Calculated properties

a-InGaZnO4 (cooling rate 3 K/ps), Ga atom (bonded to 4 O at 1.84 to 1.92 Å), pristine, quenched model 6 | HSE06 on r²SCAN geometries (remark: such values missed their lab check; a learned potential made the glass) | ⁷¹Ga NMR quadrupolar coupling parameter C_Q: 12.2 MHz
gas-phase dissociation YCp2Br⁺ → YCpBr⁺ + Cp | ωB97M-V//ωB97X-D3(BJ) (remark: not checked against measurements) | 0 K dissociation energy: 1.99 eV
gas-phase proton-transfer reaction MoF6 + PH3 → Mo(PH2)F5 + HF | PBE0-D3(BJ)//ωB97X-D3(BJ) (remark: the same calculation in ωB97M-V missed its lab check on transition metals' reaction enthalpies) | enthalpy change of the reaction at 298 K: 75.3 kJ/mol
gaseous CoCp(C4H6)⁺, cation of: (butadiene)(cyclopentadienyl)cobalt | ωB97M-V//ωB97X-D3(BJ) | spin multiplicity of the ground state: 2
gaseous Co(iPr-amd)2, name: bis(N,N'-diisopropylacetamidinato)cobalt | r²SCAN-D4//ωB97X-D3(BJ) (remark: not checked against measurements) | adiabatic ionization potential: 5.90 eV
gas-phase ligand exchange Mo((CH3)3CN)2(N(CH3)2)2 + AlH3 → MoH((CH3)3CN)2(N(CH3)2) + AlH2(N(CH3)2) | PBE0-D3(BJ)//ωB97X-D3(BJ) (ωB97X-V for some structures) (remark: not checked against measurements) | enthalpy of the singlet transition state for step 2 of 2 relative to the separated reactants at 298 K: -115.6 kJ/mol
(101)-oriented alpha-cristobalite SiO2 with a silanol number of 4.9 OH/nm2 (all single silanols), reaction Al-O-H* + SiCl4 → Al-O-SiCl3* + HCl (next cycle's ligand exchange; following O-H* + AlMe3 → O-AlMe2* + CH4 and then O-AlMe2* + H2O → O-AlMe(OH)* + CH4 and then O-AlMe(OH)* + H2O → O-Al(OH)2* + CH4; the grafted Al is bonded to one O and one OH of the surface), simulation cell of area 1.63 nm² | transition-state theory on rev-vdW-DF2//r²SCAN+rVV10 (remark: r2SCAN+rVV10 missed its lab check on barriers; a barrierless path may exist; the starting surface has a lower form) | log10 reaction rate (s⁻¹ per free site, from the gas, 1 Torr, 100 °C): 2.2 | log10 reaction rate (s⁻¹ per free site, from the gas, 1 Torr, 200 °C): 1.9 | log10 reaction rate (s⁻¹ per free site, from the gas, 1 Torr, 300 °C): 1.8 | log10 reaction rate (s⁻¹ per free site, from the gas, 1 Torr, 400 °C): 1.7 | log10(k/s⁻¹) from the adsorbed state at 100 °C: 7.6 | log10(k/s⁻¹) from the adsorbed state at 200 °C: 8.4
single W adatom on Ru(0001) with Ti in a quarter of its top layer | transition-state theory on PBEsol with r²SCAN+rVV10's prefactor (remark: not checked against measurements; the added element's arrangement is assumed) | hopping rate per path in the easiest direction at 25 °C: 4.2e-18 s⁻¹ | hopping rate per path in the easiest direction at 100 °C: 4.3e-12 s⁻¹ | hopping rate per path in the easiest direction at 250 °C: 3e-05 s⁻¹ | hopping rate per path in the easiest direction at 400 °C: 0.19 s⁻¹
*CHNH2 → *CHNH + *H on the Al/Ru-terminated RuAl(110) facet | rev-vdW-DF2 (remark: this method missed its lab check) | forward barrier E_a,fwd, referenced to the adsorbed reactant: 0.93 eV
bare cubic TaN(100), distorted, etch step *NH2 + *NH → *N + NH3(g) (NH3 forming from NH2 and a neighbouring NH; once the site has reacted with 3 HCl), cell area 1.54 nm² | r²SCAN+rVV10 (remark: not checked against measurements; a higher saddle may lie on the way; its electronic state is in doubt; other bonds change too; the ideal slab's distortion is peculiar to this cell; the initial surface may have a lower form; the reference surface relaxed to a lower form; the saddle covers only a later part of the step; the saddle covers only part of the step) | barrier for the reverse step, starting from the adsorbed products: 1.38 eV
alpha-quartz germanium(IV) oxide [P3_121], H–vacancy complex (H_i–Va_Ge), charge 0, C1 symmetry, local vibrational mode: the highest of 4, mainly a stretch of O-H | DFT-r2SCAN | H→D isotope shift of the defect's harmonic vibrational frequency: -995.6 cm⁻¹ | H/D wavenumber ratio in the harmonic approximation on deuteration of the defect: 1.373 | change in harmonic vibrational frequency on ¹⁸O labelling of one ¹⁶O lying 0.97 Å from the H of the defect: -11.9 cm⁻¹
amorphous In-Ga-Zn oxide (In:Ga:Zn = 3:2:1), Ga atom (bonded to 4 O; 3.95 Å from the defect) at an O vacancy (charge +2; the missing O was bonded to 1 In, 1 Ga and 2 Zn; nearest metals In at 2.2 Å, Zn at 2.3 Å, Ga at 2.5 Å, Zn at 2.6 Å and In at 3.6 Å) | HSE06 on r²SCAN geometries (remark: such values missed their lab check; a learned potential made the glass; includes a lasting rearrangement of the glass) | ⁷¹Ga NMR quadrupolar coupling parameter C_Q: 13.2 MHz
gas-phase ligand-exchange reaction Co(CH2CHCH2)(CO)3 + SiH2I2 → CoI(CO)3 + SiH2ICH2CHCH2 | PBE0-D3(BJ)//ωB97X-D3(BJ) (remark: not checked against measurements) | TS enthalpy relative to isolated reactants (triplet surface, T = 298 K): 106.3 kJ/mol
interstitial O near the amorphous Al2O3/β-Ga2O3(-201) interface, 4.2 Å into the β-Ga2O3 from interface 1, bonded to 2 O at charge +2, bonded to 3 Ga at charge -2 | DFT-r2SCAN (remark: one site in one model; not converged with the cell's size; the same calculation in HSE06 missed its lab check) | defect effective U parameter centered on charge state -1: -0.35 eV
Zn2SnO4 (P4122) with W on 3.12% of the Zn sites (7.7×10²⁰ cm⁻³), periodic array of neutral dopants, site beside 6 O, at the undoped r2SCAN lattice, site symmetry 2, no spin-orbit coupling | DFT-r2SCAN (remark: not checked against measurements; one dopant per cell can't show mixed charge states) | number of delocalised electrons contributed per dopant: 1
β-Si3N4(0001) terminated with 6.0 NH2 and 6.0 NH groups per nm², reaction N-H* + Zr(OMe)4 → N-Zr(OMe)3* + MeOH (first ligand exchange), simulation cell of area 1.50 nm² | transition-state theory on HSE06-D3(BJ)//r²SCAN+rVV10 with a ωB97M-V cluster correction (remark: r2SCAN+rVV10 missed its lab check on barriers; the products lie above the transition state) | log10(k/s⁻¹) from the adsorbed state at 100 °C: 2.0 | log10(k/s⁻¹) from the adsorbed state at 200 °C: 4.1 | log10(k/s⁻¹) from the adsorbed state at 300 °C: 5.5 | log10(k/s⁻¹) from the adsorbed state at 400 °C: 6.5
amorphous ternary oxide containing indium and zinc in a mole ratio of 2 to 1, O atom (of a hydroxyl; neighbours Zn at 1.98 Å (which has 4 O), Zn at 2.22 Å (5 O), In at 2.28 Å (6 O); H at 0.990 Å; 0.99 Å from the defect) at interstitial H (charge -1; as a hydroxyl; nearest metals Zn at 2.1 Å, Zn at 2.4 Å, In at 2.7 Å, In at 2.8 Å and In at 2.9 Å) | r²SCAN ΔSCF (remark: a learned potential made the glass; it may ionize in a larger cell; metals trap two of the electrons, and in HSE06 such forms are almost never as stable as charge +1; without the cell's charged background, about 0.2 eV higher per unit of positive charge) | oxygen 1s core-level binding energy minus its mean value in the film without defects: 1.10 eV
wurtzite aluminium nitride [P6_3mc], H–Zr complex (H_i–Zr_Al), charge +1, spin 1/2, about Cs symmetry, nucleus: Al with 4 N at 1.88 to 1.90 Å, 3.92 Å from the atom with the most spin, mean of 2 alike | DFT-HSE06 (remark: this charge is never the stable one; the sign means little, as η is near 1) | ²⁷Al quadrupolar coupling constant: 1.97 MHz | asymmetry parameter η: 0.90
cubic ZnS (F-43m) with I/(I+S) = 3.12% (8.0×10²⁰ cm⁻³), r2SCAN cell size and shape kept as before doping, periodically spaced neutral dopants, local point group -43m | DFT-r2SCAN (remark: not checked against measurements) | mean bond distance between the iodine atom and its first neighbours: 2.743 Å | off-centre displacement of iodine: 0.00 Å | average bond length of the replaced host atom before doping: 2.334 Å
amorphous-phase ZnSnO3, reaction Zn-O + HCl → Zn-Cl + H-O of one molecule with one Zn-O bond, site: one bond selected for low TS energy, length: 2.01 Å, attacked Zn neighbours: 4 O, leaving O neighbours: 2 Sn + 1 Zn, angles to the bond at O: 98°, 132° | r²SCAN+rVV10 (remark: a learned potential made the glass) | calculated E_g(Γ) before the molecule arrives: 1.22 eV
the aqueous cleavage of the Si-Si bond of Si(OH)-Si at a corner of a ten-atom cage cut from silicon and capped with H, as on a (111) face (a cluster model of silicon) by HF with H3O⁺, 3 further explicit waters, etchant at 1 mol/L, its parts already together, associative path | PBE0-D3(BJ)/SMD//B3LYP-D4 (remark: this method missed its lab check; a lower path may exist) | free energy of activation ΔG_act (25 °C, max. rise from reactants or any prior minimum): 115.8 kJ/mol | log10 of the pseudo-first-order Eyring rate constant per bond in s⁻¹ at 25 °C and 1 mol/L preassociated etchant: -7.5
zinc-blende cadmium(II) telluride [F-43m], Ta incorporated on the Cd sublattice | G0W0 from r²SCAN + r²SCAN+rVV10 relaxation energies (remark: spin-orbit coupling matters here, and is left out; less sure for a partly filled d or f shell; a charge may not be stable; not converged with the cell's size; not checked against measurements) | (+3/+2) defect level above the top of the valence band: 0.46 eV
polar orthorhombic (Pca21) ZrO2 with Y on 3.12% of the cation sites, Gd on 3.12% of the cation sites and compensating vacancies on 1.56% of the O sites, stress-free, one quasi-random Zr30YGdO63 cell, single domain, axis 1 the long one and 3 along the polarization as counted from fluorite | DFT-r2SCAN (remark: not checked against measurements) | stiffness matrix element C11: 336 GPa | stiffness matrix element C22: 370 GPa | stiffness matrix element C33: 368 GPa | stiffness matrix element C23: 123 GPa | stiffness matrix element C13: 103 GPa | stiffness matrix element C12: 133 GPa
aqueous cleavage of the Si-C bond of Si(OH)F2-CH2SiH3 (a cluster model of SiC or SiCO) by water (helped by ethylenediamine), 3 extra explicit H2O, [etchant] = 1 M, associative pathway | ωB97M-V/SMD//B3LYP-D4 (remark: this method missed its lab check; the change with temperature is unreliable) | free energy of activation ΔG_act (80 °C, max. rise from reactants or any prior minimum): 131.2 kJ/mol | log10 k (Eyring, per bond, k in s⁻¹, 80 °C, 1 M etchant): -6.5